r2SCAN+U predicts that Ba4FeTi2O10 (Cmce, No. 64) has a mean Bader basin volume (Ba) of 23.0 Å³, a mean Bader basin volume (Fe) of 6.7 Å³, a mean Bader basin volume (Ti) of 6.8 Å³ and a mean Bader basin volume (O) of 13.6 Å³. r2SCAN predicts that Ca2Ir2Ga3Sn (Cm, No. 8) has a mean Bader basin volume (Ca) of 13.7 Å³, a mean Bader basin volume (Ir) of 26.2 Å³, a mean Bader basin volume (Ga) of 18.6 Å³ and a mean Bader basin volume (Sn) of 24.6 Å³. r2SCAN gives M′-type neodymium tantalate a mean Bader basin volume (Nd) of 15.7 Å³, a mean Bader basin volume (Ta) of 9.6 Å³ and a mean Bader basin volume (O) of 13.6 Å³. r2SCAN+rVV10 gives AuTeBr (P2_1/c, No. 14) a mean Bader basin volume (Au) of 23.0 Å³, a mean Bader basin volume (Te) of 30.5 Å³ and a mean Bader basin volume (Br) of 33.1 Å³. r2SCAN gives Hf3TiC2Sb2 (P3m1, No. 156) a mean Bader basin volume (Hf) of 13.3 Å³, a mean Bader basin volume (Ti) of 9.9 Å³, a mean Bader basin volume (C) of 14.7 Å³ and a mean Bader basin volume (Sb) of 27.3 Å³. r2SCAN+rVV10 predicts that Cs4CaSn3Cl12 (Im-3m) has a mean Bader basin volume (Cs) of 41.5 Å³, a mean Bader basin volume (Ca) of 12.8 Å³, a mean Bader basin volume (Sn) of 20.6 Å³ and a mean Bader basin volume (Cl) of 34.9 Å³. r2SCAN gives Mg4RhPtIn2 (P-6m2, No. 187) a mean Bader basin volume (Mg) of 7.0 Å³, a mean Bader basin volume (Rh) of 37.5 Å³, a mean Bader basin volume (Pt) of 38.9 Å³ and a mean Bader basin volume (In) of 25.5 Å³. r2SCAN gives Nb2FeIr5 (Amm2) a mean Bader basin volume (Nb) of 11.5 Å³, a mean Bader basin volume (Fe) of 10.6 Å³ and a mean Bader basin volume (Ir) of 16.7 Å³. r2SCAN predicts that CaPdZnGa (R3m, No. 160) has a mean Bader basin volume (Ca) of 15.2 Å³, a mean Bader basin volume (Pd) of 25.5 Å³, a mean Bader basin volume (Zn) of 21.4 Å³ and a mean Bader basin volume (Ga) of 20.7 Å³. r2SCAN predicts that NdNi4Cd (F-43m, No. 216) has a mean Bader basin volume (Nd) of 17.0 Å³, a mean Bader basin volume (Ni) of 13.5 Å³ and a mean Bader basin volume (Cd) of 17.2 Å³. r2SCAN+rVV10 gives La8Sb3PTe4 (R-3m, No. 166) a mean Bader basin volume (La) of 24.4 Å³, a mean Bader basin volume (Sb) of 43.2 Å³, a mean Bader basin volume (P) of 35.4 Å³ and a mean Bader basin volume (Te) of 43.7 Å³. r2SCAN predicts that ZrNbSi2 (Pmc21) has a mean Bader basin volume (Zr) of 13.9 Å³, a mean Bader basin volume (Nb) of 16.0 Å³ and a mean Bader basin volume (Si) of 17.9 Å³.